Simulation summary

Formula; Space group; Method; ω_max [cm^-1]; Highest zone-center longitudinal optical phonon frequency [cm^-1]; First moment of the normalized phonon density of states [cm^-1]; Equivalent Debye temperature for the first phonon frequency moment [K]; Largest frequency gap in the phonon band structure [cm^-1]; Zero-point energy [meV/atom]
monoclinic C7H7ClCoN2O4; C2/c; r²SCAN+rVV10; 3274; 3274; 1004; 1926; 1340; 186.8